Computed values

TASK on r²SCAN geometries predicts that monoclinic β-Ga2O3 (C2/m) with 2.5% of the Ga atoms replaced by Hf (9.5×10²⁰ cm⁻³) (periodic array of neutral dopants, site beside 6 O, at the undoped r2SCAN lattice, no spin-orbit coupling) (remark: not checked against measurements) has a dopant scattering strength for electrons 1.19 eV from the band edge at scattering vector 0.67 Å⁻¹, as rms matrix element times cell volume of 19 eV Å³.
LAK on r²SCAN geometries gives monoclinic β-Ga2O3 (C2/m) with 2.5% of the Ga atoms replaced by Mo (9.5×10²⁰ cm⁻³) (periodic array of neutral dopants, site beside 6 O, at the undoped r2SCAN lattice, no spin-orbit coupling) (remark: not checked against measurements) a dopant scattering strength for electrons 1.19 eV from the band edge at scattering vector 0.67 Å⁻¹, as rms matrix element times cell volume of 32 eV Å³.
HSE06 on r²SCAN geometries predicts that SiC (polytype 3C, space group F-43m, dopant Sn, C-site dopant occupancy 3.7%, concentration 1.8×10²¹ cm⁻³) (periodic array of neutral dopants, at the undoped r2SCAN lattice, no spin-orbit coupling) (remark: not checked against measurements) has a dopant scattering strength for electrons 0.89 eV from the band edge at scattering vector 0.96 Å⁻¹, as rms matrix element times cell volume of 98 eV Å³.
r2SCAN meta-GGA gives the P6₃mc phase of ZnO with 1.39% of its zinc atoms replaced by germanium (5.9×10²⁰ cm⁻³) (periodic array of neutral dopants, at the undoped r2SCAN lattice, no spin-orbit coupling) (remark: not checked against measurements) a dopant scattering strength for electrons 0.54 eV from the band edge at scattering vector 0.40 Å⁻¹, as rms matrix element times cell volume of 170 eV Å³.
HSE06 on r²SCAN geometries predicts that 4H-SiC (space group P6₃mc) in which Sn replaces 2.78% of the C atoms (1.3×10²¹ cm⁻³) (periodic array of neutral dopants, site beside 4 Si (hexagonal), at the undoped r2SCAN lattice, site symmetry 3m, no spin-orbit coupling) (remark: not checked against measurements; another form is close in energy, and other methods may prefer it) has a dopant scattering strength for electrons 0.40 eV from the band edge at scattering vector 0.79 Å⁻¹, as rms matrix element times cell volume of 64 eV Å³.
TASK on r²SCAN geometries predicts that SiGe (F-43m) with P on 0.926% of the Si sites (2.2×10²⁰ cm⁻³) (ordered alloy, periodic array of neutral dopants, at the undoped r2SCAN lattice, no spin-orbit coupling) (remark: not checked against measurements) has a dopant scattering strength for electrons 0.00 eV from the band edge at scattering vector 0.38 Å⁻¹, as rms matrix element times cell volume of 50 eV Å³.
TASK on r²SCAN geometries predicts that SnO2 (tetragonal, P42/mnm) with 2.08% Hf occupancy of the Sn site (5.7×10²⁰ cm⁻³) (periodic array of neutral dopants, at the undoped r2SCAN lattice, no spin-orbit coupling) (remark: not checked against measurements) has a dopant scattering strength for electrons 1.07 eV from the band edge at scattering vector 0.57 Å⁻¹, as rms matrix element times cell volume of 65 eV Å³.
LAK on r²SCAN geometries predicts that Bi-doped InAs (F-43m, 2.8×10²⁰ cm⁻³, 1.56% of As sites substituted) (periodic array of neutral dopants, at the undoped r2SCAN+rVV10 lattice, no spin-orbit coupling) (remark: not checked against measurements) has a dopant scattering strength for electrons 1.25 eV from the band edge at scattering vector 0.45 Å⁻¹, as rms matrix element times cell volume of 46 eV Å³.
LAK on r²SCAN geometries predicts that ZnO (P63mc) with Cd on 2.78% of the Zn sites (1.2×10²¹ cm⁻³) (periodic array of neutral dopants, at the undoped r2SCAN lattice, no spin-orbit coupling) (remark: not checked against measurements) has a dopant scattering strength for electrons 1.05 eV from the band edge at scattering vector 0.60 Å⁻¹, as rms matrix element times cell volume of 42 eV Å³.
r2SCAN meta-GGA predicts that C-doped SiGe (F-43m, 8.7×10²⁰ cm⁻³, 3.7% of Ge sites substituted) (ordered alloy, periodic array of neutral dopants, at the undoped r2SCAN lattice, no spin-orbit coupling) (remark: not checked against measurements) has a dopant scattering strength for electrons 0.12 eV from the band edge at scattering vector 1.07 Å⁻¹, as rms matrix element times cell volume of 45 eV Å³.
r2SCAN meta-GGA gives InGaZnO4 (R3m) with Hf on 6.25% of the Ga sites (7.7×10²⁰ cm⁻³) (crystal with Ga and Zn in separate layers, periodic array of neutral dopants, at the undoped r2SCAN lattice, no spin-orbit coupling) (remark: not checked against measurements) a dopant scattering strength for electrons 1.09 eV from the band edge at scattering vector 0.60 Å⁻¹, as rms matrix element times cell volume of 31 eV Å³.
LAK on r²SCAN geometries gives β-Ga2O3 (space group C2/m) doped with 1.6×10²¹ cm⁻³ Sn (4.17% substitution on the Ga sublattice) (periodic array of neutral dopants, site beside 6 O, at the undoped r2SCAN lattice, site symmetry m, no spin-orbit coupling) (remark: not checked against measurements) a dopant scattering strength for electrons 1.21 eV from the band edge at scattering vector 0.67 Å⁻¹, as rms matrix element times cell volume of 69 eV Å³.
r2SCAN meta-GGA gives the P6₃mc phase of GaN with 1.39% of its nitrogen atoms replaced by selenium (6.1×10²⁰ cm⁻³) (periodic array of neutral dopants, at the undoped r2SCAN lattice, no spin-orbit coupling) (remark: not checked against measurements) a dopant scattering strength for electrons 0.65 eV from the band edge at scattering vector 0.40 Å⁻¹, as rms matrix element times cell volume of 78 eV Å³.
r2SCAN meta-GGA predicts that 4H-SiC (space group P6₃mc) in which Ge replaces 2.78% of the C atoms (1.3×10²¹ cm⁻³) (periodic array of neutral dopants, site beside 4 Si (quasi-cubic), at the undoped r2SCAN lattice, site symmetry 3m, no spin-orbit coupling) (remark: not checked against measurements; another form is close in energy, and other methods may prefer it) has a dopant scattering strength for electrons 0.40 eV from the band edge at scattering vector 0.79 Å⁻¹, as rms matrix element times cell volume of 8 eV Å³.
r2SCAN meta-GGA gives As-doped Ge (Fd-3m, 6.8×10²⁰ cm⁻³, 1.56 at.% substitutional As) (periodic array of neutral dopants, at the undoped r2SCAN lattice, no spin-orbit coupling, conduction band edge taken at L) (remark: not checked against measurements) a dopant scattering strength for electrons 0.02 eV from the band edge at scattering vector 0.96 Å⁻¹, as rms matrix element times cell volume of 98 eV Å³.
HSE06 on r²SCAN geometries predicts that SiGe (F-43m) with 6.25% of the Ge atoms replaced by Pb (1.5×10²¹ cm⁻³) (ordered alloy, periodic array of neutral dopants, at the undoped r2SCAN lattice, no spin-orbit coupling) (remark: not checked against measurements) has a dopant scattering strength for electrons 0.07 eV from the band edge at scattering vector 1.13 Å⁻¹, as rms matrix element times cell volume of 51 eV Å³.
r2SCAN meta-GGA gives crystalline InGaZnO4 (R3m) at a substitutional Ti doping level of 3.1×10²¹/cm³ (Ga-site fraction 25%) (crystal with Ga and Zn in separate layers, periodic array of neutral dopants, at the undoped r2SCAN lattice, no spin-orbit coupling) (remark: not checked against measurements; dopant states pin the Fermi level, so the carrier count is an estimate) a dopant scattering strength for electrons 2.69 eV from the band edge at scattering vector 1.12 Å⁻¹, as rms matrix element times cell volume of 40 eV Å³.
HSE06 on r²SCAN geometries gives ZnO (P63mc) with Nb on 2.78% of the Zn sites (1.2×10²¹ cm⁻³) (periodic array of neutral dopants, at the undoped r2SCAN lattice, site symmetry m, no spin-orbit coupling) (remark: not checked against measurements; another form is close in energy, and other methods may prefer it) a dopant scattering strength for electrons 1.05 eV from the band edge at scattering vector 0.60 Å⁻¹, as rms matrix element times cell volume of 30 eV Å³.
HSE06 on r²SCAN geometries predicts that Bi-doped Si (Fd-3m, 9.2×10²⁰ cm⁻³, 1.85 at.% substitutional Bi) (periodic array of neutral dopants, at the undoped r2SCAN lattice, no spin-orbit coupling) (remark: not checked against measurements) has a dopant scattering strength for electrons 0.14 eV from the band edge at scattering vector 1.09 Å⁻¹, as rms matrix element times cell volume of 54 eV Å³.
HSE06 on r²SCAN geometries gives As-doped Ge (Fd-3m, 3.4×10²⁰ cm⁻³, 0.781 at.% substitutional As) (periodic array of neutral dopants, at the undoped r2SCAN lattice, no spin-orbit coupling, conduction band edge taken at L) (remark: not checked against measurements) a dopant scattering strength for electrons 0.02 eV from the band edge at scattering vector 0.96 Å⁻¹, as rms matrix element times cell volume of 160 eV Å³.
LAK on r²SCAN geometries predicts that SnO2 (tetragonal, P42/mnm) with 4.17% Sb occupancy of the Sn site (1.1×10²¹ cm⁻³) (periodic array of neutral dopants, at the undoped r2SCAN lattice, no spin-orbit coupling) (remark: not checked against measurements) has a dopant scattering strength for electrons 1.50 eV from the band edge at scattering vector 0.65 Å⁻¹, as rms matrix element times cell volume of 97 eV Å³.
TASK on r²SCAN geometries predicts that heavily bromine-doped ZnO (P63mc, 2.78% of the oxygen replaced, 1.2×10²¹ dopant atoms/cm³) (periodic array of neutral dopants, at the undoped r2SCAN lattice, no spin-orbit coupling) (remark: not checked against measurements) has a dopant scattering strength for electrons 1.05 eV from the band edge at scattering vector 0.60 Å⁻¹, as rms matrix element times cell volume of 72 eV Å³.
r2SCAN meta-GGA gives SiC (polytype 3C, space group F-43m, dopant Te, C-site dopant occupancy 3.7%, concentration 1.8×10²¹ cm⁻³) (periodic array of neutral dopants, at the undoped r2SCAN lattice, no spin-orbit coupling) (remark: not checked against measurements; its carriers just fill a band of the ordered array, and might be free in a random alloy) a dopant scattering strength for electrons 0.89 eV from the band edge at scattering vector 0.96 Å⁻¹, as rms matrix element times cell volume of 140 eV Å³.
r2SCAN meta-GGA predicts that SiGe (F-43m) with N on 1.56% of the Si sites (3.7×10²⁰ cm⁻³) (ordered alloy, periodic array of neutral dopants, at the undoped r2SCAN lattice, no spin-orbit coupling) (remark: not checked against measurements) has a dopant scattering strength for electrons 0.04 eV from the band edge at scattering vector 0.57 Å⁻¹, as rms matrix element times cell volume of 160 eV Å³.
HSE06 on r²SCAN geometries predicts that heavily selenium-doped ZnO (P63mc, 6.25% of the oxygen replaced, 2.6×10²¹ dopant atoms/cm³) (periodic array of neutral dopants, at the undoped r2SCAN lattice, no spin-orbit coupling) (remark: not checked against measurements) has a dopant scattering strength for electrons 1.05 eV from the band edge at scattering vector 0.60 Å⁻¹, as rms matrix element times cell volume of 52 eV Å³.
HSE06 on r²SCAN geometries gives crystalline InGaZnO4 (R3m) at a substitutional Sb doping level of 3.1×10²¹/cm³ (Zn-site fraction 25%) (crystal with Ga and Zn in separate layers, periodic array of neutral dopants, at the undoped r2SCAN lattice, site symmetry m, no spin-orbit coupling) (remark: not checked against measurements) a dopant scattering strength for electrons 2.69 eV from the band edge at scattering vector 1.12 Å⁻¹, as rms matrix element times cell volume of 140 eV Å³.
LAK on r²SCAN geometries gives crystalline InGaZnO4 (R3m) at a substitutional Ti doping level of 1.4×10²¹/cm³ (Zn-site fraction 11.1%) (crystal with Ga and Zn in separate layers, periodic array of neutral dopants, at the undoped r2SCAN lattice, no spin-orbit coupling) (remark: not checked against measurements) a dopant scattering strength for electrons 1.51 eV from the band edge at scattering vector 0.73 Å⁻¹, as rms matrix element times cell volume of 16 eV Å³.
TASK on r²SCAN geometries predicts that crystalline InGaZnO4 (R3m) at a substitutional Sc doping level of 3.1×10²¹/cm³ (Ga-site fraction 25%) (crystal with Ga and Zn in separate layers, periodic array of neutral dopants, at the undoped r2SCAN lattice, no spin-orbit coupling) (remark: not checked against measurements) has a dopant scattering strength for electrons 2.69 eV from the band edge at scattering vector 1.12 Å⁻¹, as rms matrix element times cell volume of 54 eV Å³.
HSE06 on r²SCAN geometries predicts that SnO2 (P42/mnm) with Pb on 4.17% of the Sn sites (1.1×10²¹ cm⁻³) (periodic array of neutral dopants, at the undoped r2SCAN lattice, no spin-orbit coupling) (remark: not checked against measurements) has a dopant scattering strength for electrons 1.50 eV from the band edge at scattering vector 0.65 Å⁻¹, as rms matrix element times cell volume of 170 eV Å³.
HSE06 on r²SCAN geometries predicts that carbon-doped Si3Ge (P-4m2) containing 7.5×10²⁰ cm⁻³ of substitutional C_Si (2.08% of that sublattice) (ordered alloy, periodic array of neutral dopants, site beside 4 Si, at the undoped r2SCAN lattice, site symmetry -42m, no spin-orbit coupling) (remark: not checked against measurements; another form is close in energy, and other methods may prefer it) has a dopant scattering strength for electrons 0.21 eV from the band edge at scattering vector 0.57 Å⁻¹, as rms matrix element times cell volume of 50 eV Å³.
LAK on r²SCAN geometries predicts that SiC (polytype 4H, P63mc) with 3.8×10²⁰ cm⁻³ of As impurities at 0.781% occupancy of the Si sublattice (periodic array of neutral dopants, site beside 4 C (quasi-cubic), at the undoped r2SCAN lattice, site symmetry 3m, no spin-orbit coupling) (remark: not checked against measurements; another form is close in energy, and other methods may prefer it) has a dopant scattering strength for electrons 0.00 eV from the band edge at scattering vector 1.18 Å⁻¹, as rms matrix element times cell volume of 18 eV Å³.
r2SCAN meta-GGA predicts that β-Ga2O3 (space group C2/m) doped with 1.6×10²¹ cm⁻³ Al (4.17% substitution on the Ga sublattice) (periodic array of neutral dopants, site beside 6 O, at the undoped r2SCAN lattice, site symmetry m, no spin-orbit coupling) (remark: not checked against measurements; another form is close in energy, and other methods may prefer it) has a dopant scattering strength for electrons 1.21 eV from the band edge at scattering vector 0.67 Å⁻¹, as rms matrix element times cell volume of 21 eV Å³.